Calculated properties

hydroxylated wurtzite ZnO(0001), with 5.6 bridging OH per nm², S atom (bonded to H and C, and to Zn of the surface; donating an H bond to O) of intact adsorbed EtSH, coverage 0.92 per nm²; HSE06 ΔSCF on r2SCAN+rVV10 geometries (remark: not checked against measurements; the slab has an unscreened polarization field; at best metastable, as a reacted form is lower; a bond of the surface opens); S 2p3/2 binding energy shift vs. S bound to H and C in gaseous EtSH: -1.80 eV
(101)-oriented α-cristobalite SiO₂ with a single-silanol surface concentration of 4.9 × 10¹⁴ cm⁻², S atom (in C6H17HfN2S; bonded to H and Hf; accepting an H bond from O) of the adsorbed product of the step O-Hf(NEtMe)3* + H2S → O-Hf(NEtMe)2(SH)* + HNEtMe (earlier: Hf(NEtMe)4 binds at O-H and loses NEtMe as HNEtMe), coverage 0.61 per nm²; PBEsol ΔSCF on r2SCAN+rVV10 geometries (remark: not checked against measurements; the product may have lower forms); S 2p3/2 CLS relative to S coordinated to 2 H in an isolated H₂S molecule: -2.67 eV